Calculated properties

gold [Fm-3m], freestanding (111) thin film (t = 0.71 nm), slab of 3 atomic layers, ordered H adlayer (6.8 atoms/nm²) on the top surface
functional: PBEsol on rescaled r2SCAN geometries
density of states at the Fermi level (per atom of the conductor): 0.349 states/(eV atom)

gaseous HfMe(NMe2)2, name: bis(dimethylamido)(methyl)hafnium
functional: G0W0@ωB97X-D3(BJ)//ωB97X-D3(BJ)
remark: not checked against measurements
binding energy of occupied level 1 (counted from the highest, with levels of like energy grouped): 5.8 eV
binding energy of occupied level 2 (counted from the highest, with levels of like energy grouped): 8.3 eV
binding energy of occupied level 3 (counted from the highest, with levels of like energy grouped): 8.6 eV
binding energy of occupied level 4 (counted from the highest, with levels of like energy grouped): 9.4 eV
binding energy of occupied level 5 (counted from the highest, with levels of like energy grouped): 11.0 eV
binding energy of occupied level 6 (counted from the highest, with levels of like energy grouped): 11.5 eV

KTaO3 [Pm-3m], (100) surface, cubic perovskite structure, 16.0 Å slab, with a stepped cut in a cell of 5.64 × 5.64 Å, for the Ta atom 1.89 Å below the outermost atom
functional: r²SCAN
remark: may depend on the slab's thickness
Bader charge: 2.91 e
shortest Ta-O distance: 1.785 Å

baddeleyite-type hafnium oxide, defect pair of Hf-site Ti and O-site S (Ti_Hf–S_O), charge +1, spin 1/2, on the O site with 3 Hf at a mean 2.08 Å, about C1 symmetry, nucleus: O with 3 Hf at 2.12 to 2.24 Å and 1 Ti at 2.45 Å, 2.72 Å from the atom with the most spin
functional: r2SCAN on HSE06 geometries
remark: this charge is never the stable one; in a test radical the isotropic part was over 25% off the all-electron value
isotropic ¹⁷O hyperfine coupling a: -8.10 MHz
axial ¹⁷O hyperfine coupling b (A∥ = a + 2b): -4.82 MHz

amorphous In-Ga-Zn oxide (In:Ga:Zn = 1:2:1), O atom (bonded to 2 In, 1 Ga and 1 Zn; 2.75 Å from the defect) at an O vacancy holding one H (charge +1; as H on metal; the missing O was bonded to 1 In and 2 Zn; nearest metals Zn at 1.9 Å, In at 1.9 Å, Zn at 1.9 Å, Ga at 3.5 Å and Ga at 3.7 Å)
functional: r²SCAN
remark: not checked against measurements; a learned potential made the glass; includes a lasting rearrangement of the glass; without the cell's charged background, about 0.2 eV higher per unit of positive charge; with the core hole its sign may differ
initial-state O 1s binding-energy shift (relative to its element's mean in the defect-free film): 0.13 eV
initial-state O 1s binding-energy shift (relative to the same atom without the defect): 0.11 eV

the transition state of the gas-phase ligand exchange VCl4 + Si2H6 → VHCl3 + SiH3SiH2Cl, doublet path
functional: ωB97X-D3(BJ)
Si-Cl distance (forming bond): 2.36 Å
Si-Cl Mayer bond order (forming bond): 0.59

decomposition of SiH3N(CH3)2* to N(CH3)2* + SiH3* on CO-covered Co/Si-terminated CoSi(100) at 3.4 CO/nm², 1.17 nm² of surface per periodic cell
functional: harmonic transition-state theory on RPBE//rev-vdW-DF2
remark: an adsorbed state may be short-lived; it may split as it lands; only an estimate, as no saddle converged; may be too fast, as any rise to the separated fragments isn't counted
log10 of the forward rate constant in s⁻¹ (200 °C): 1.9
log10 of the forward rate constant in s⁻¹ (300 °C): 4.0
log10 of the forward rate constant in s⁻¹ (400 °C): 5.4

the reaction SiH4* → SiH3* + H* on Si-terminated NbSi2(10-12) precovered with 3.9 N(CH3)2 per nm², 1.53 nm² cell
functional: harmonic transition-state theory on rev-vdW-DF2
remark: this method missed its lab check on clean surfaces' barriers; the layer rearranges into a higher form than its reference, and a lower one may exist; it may split as it lands
log10 of the forward rate constant in s⁻¹ (200 °C): 13.0
log10 of the forward rate constant in s⁻¹ (300 °C): 13.1
log10 of the forward rate constant in s⁻¹ (400 °C): 13.1

F-43m 3C-SiC with 1.56% Pb occupancy of the Si site (7.6×10²⁰ cm⁻³), periodically doped with neutral impurities, r2SCAN cell parameters from before doping, excluding SOC
functional: r²SCAN
remark: the same calculation in HSE06 missed its lab check
calculated change in the band gap on doping (between the host-like band edges): -0.010 eV

the aqueous oxidation of the Si-H bond of SiH2(OH)-H by peracetic acid, 3 further explicit waters, etchant at 1 mol/L, multistep oxidation
functional: ωB97M-V/SMD//B3LYP-D4
remark: this method missed its lab check
Gibbs energy of the reactant complex relative to the separated reactants (25 °C): 17.5 kJ/mol
Gibbs energy of the first transition state relative to the separated reactants (Si-O forms and 2 H transfers, 25 °C): 67.1 kJ/mol
Gibbs energy of the first intermediate relative to the separated reactants (adduct, 25 °C): 66.5 kJ/mol
Gibbs energy of the second intermediate relative to the separated reactants (adduct, 25 °C): 32.1 kJ/mol
Gibbs energy of the third transition state relative to the separated reactants (H-O forms, Si-H breaks, O-O breaks and 3 H transfers, 25 °C): 98.2 kJ/mol
Gibbs energy of the product complex relative to the separated reactants (25 °C): -428.0 kJ/mol

V_N–H pair near the Si3N4/Al0.25Ga0.75N heterointerface on the polar faces, amorphous Si3N4 on Al0.25Ga0.75N(0001) (metal polarity), interface 1, 1.2 Å into the Si3N4
functional: r²SCAN
remark: one site in one model; the defect moves or rebonds away from this site; not checked against measurements
binding energy (positive if bound) relative to interstitial H 5.7 Å into the amorphous Si3N4 (Fermi level at the CBM of Al0.25Ga0.75N): -0.36 eV

NiAl [Pm-3m], Ir migration by the vacancy mechanism, starting from Ir on Al's site and a vacancy of Al, whose lowest pair has Ir moved to Ni's site
functional: optB86b-vdW on r2SCAN geometries
remark: not checked against measurements; a lower, disordered structure isn't counted; an upper bound; activation energies built on it missed their lab check
migration barrier (in all three dimensions): 2.07 eV
top of the highest hop in which the guest moves (above the lowest guest-vacancy pair): 1.18 eV

interphase-boundary diffusion of Co along coincidence-matched Ru(0001)/Ti-terminated TiN(111), 16:13 supercell match, relative rotation 13.9°, with the strain (0.3% and 0.3%) applied to TiN
functional: r²SCAN
remark: this method missed its lab check; an idealized interface
migration barrier of the pair of substitutional Co and a vacancy on Ru sites (along [2-1-10]): 2.46 eV
migration barrier of the pair of substitutional Co and a vacancy on Ru sites (along [01-10]): 2.46 eV
migration barrier of the Co interstitial or interstitialcy (along [2-1-10]): 1.94 eV
migration barrier of the Co interstitial or interstitialcy (along [01-10]): 1.94 eV

Cl/NH-terminated β-Si3N4(0001) (6.0 Cl/nm², 6.0 NH/nm²), etch step (*N)SiCl3 + HCl(g) → *NH + SiCl4(g) (HCl breaking the last Si-N back bond; once the site has reacted with 2 HCl), computational cell spanning 1.50 nm² in the surface plane
functional: rev-vdW-DF2//r2SCAN+rVV10
remark: not checked against measurements; includes the strain of a crowded layer
adsorption energy before reaction (negative if bound): -0.16 eV
reaction energy (from the separated reactants to the separated products): -0.97 eV
reaction energy (from the separated reactants to the adsorbed products, before desorption): -1.40 eV
desorption energy of the gaseous product: 0.43 eV

solid Fe(C7H9O2)3 (C7H9O2 has SMILES CC(=O)C1=C([O-])CCC1), molecular crystal, space group P21/c, 4 formula units per primitive cell, hypothetical packing copied from the Al analogue
functional: PBE0-D4//rev-vdW-DF2
remark: the same calculation in rev-vdW-DF2 missed its lab check on differences between like compounds
static sublimation energy (no vibrations): 169.8 kJ/mol
sublimation enthalpy at 298 K (estimated as the static energy minus 2RT): 164.8 kJ/mol
D4 dispersion part of the static sublimation energy: 170.4 kJ/mol

hydrogen-terminated silicon (111) surface with a single hydrogen atom on every outermost silicon atom, ordered monolayer of the alkene C8H3F5 (Si-H* + R-CH=CH2 → Si-CH2CH2R*, R = pentafluorophenyl), 2.61 × 10¹⁴ molecules/cm², 1 per cell
functional: optB88-vdW on rev-vdW-DF2 geometries
remark: not checked against measurements
reaction energy per molecule (from the uncoated surface and the gas, negative if favourable): -1.75 eV